DFT results

compound  symmetry  system  functional  calculated minimum direct band gap [eV]
Ga7P4As3  R3  +0.5% biaxial strain in the (0001) plane  GGA-PBEsol  1.098
BaCaHf2O6  P4/mmm  on the lattice of BaSrHf2O6  revPBE  3.973